Simulation summary

r2SCAN with spin–orbit coupling run on ilmenite-type zinc metagermanate, hole transport finished: thermopower at 600 K for a doping level of 1e+18 cm⁻³ = 877 μV K⁻¹, thermopower at 600 K for a doping level of 1e+19 cm⁻³ = 679 μV K⁻¹, thermopower at 600 K for a doping level of 1e+20 cm⁻³ = 481 μV K⁻¹, thermopower at 600 K for a doping level of 1e+21 cm⁻³ = 284 μV K⁻¹